DFT results

r²SCAN run on V7Ir [I4/mmm], 193Ir Mössbauer spectrum finished: isomer shift against Ir metal (Ir) = 2.23 mm/s
r²SCAN run on Y₃Ir₂Sn₄ [C2/m, No. 12], recoil-free γ-ray resonance absorption by iridium-193 finished: isomer shift against Ir metal (Ir) = -0.60 mm/s
r²SCAN run on BiMg₂IrO₈ [Cmmm, No. 65], recoil-free γ-ray resonance absorption by iridium-193 finished: isomer shift against Ir metal (Ir) = 1.67 mm/s
r²SCAN run on AuIrSe₂ [R3̄m, No. 166], recoil-free γ-ray resonance absorption by iridium-193 finished: isomer shift against Ir metal (Ir) = -0.58 mm/s
r²SCAN+rVV10 run on IrO(Se2O5)(SeO3) [Cc], 193Ir Mössbauer spectrum finished: isomer shift against Ir metal (Ir) = 0.27 mm/s
r²SCAN run on La₂IrPdZn [P4/nmm, No. 129], recoil-free γ-ray resonance absorption by iridium-193 finished: isomer shift against Ir metal (Ir) = 3.55 mm/s
r²SCAN run on Ca2IrCuAl4 [Amm2], 193Ir Mössbauer spectrum finished: isomer shift against Ir metal (Ir) = 1.11 mm/s
r²SCAN run on IrB [Cmcm], 193Ir Mössbauer spectrum finished: isomer shift against Ir metal (Ir) = 0.54 mm/s
r²SCAN run on Co₆Ni₅Ir [Cmmm, No. 65], recoil-free γ-ray resonance absorption by iridium-193 finished: isomer shift against Ir metal (Ir) = 0.95 mm/s
r²SCAN run on La₅RhIr₂ [Cmcm, No. 63], recoil-free γ-ray resonance absorption by iridium-193 finished: isomer shift against Ir metal (Ir) = 3.66 mm/s
r²SCAN run on La₅IrGe₂N [Cmc2₁, No. 36], recoil-free γ-ray resonance absorption by iridium-193 finished: isomer shift against Ir metal (Ir) = 2.35 mm/s
r²SCAN run on Ca₃Ir₂In₃ [Pnma, No. 62], recoil-free γ-ray resonance absorption by iridium-193 finished: isomer shift against Ir metal (Ir) = 0.54 mm/s
r²SCAN run on Sr₃CuIrO₆ [C2/c, No. 15], recoil-free γ-ray resonance absorption by iridium-193 finished: isomer shift against Ir metal (Ir) = -0.72 mm/s
r²SCAN run on Sc₃Ru₂Ir [P4/mmm, No. 123], recoil-free γ-ray resonance absorption by iridium-193 finished: isomer shift against Ir metal (Ir) = 1.13 mm/s
r²SCAN run on ScIr₃B [Pm3̄m, No. 221], recoil-free γ-ray resonance absorption by iridium-193 finished: isomer shift against Ir metal (Ir) = -0.42 mm/s
r²SCAN run on Rh2IrAl [I4/mmm], 193Ir Mössbauer spectrum finished: isomer shift against Ir metal (Ir) = 0.36 mm/s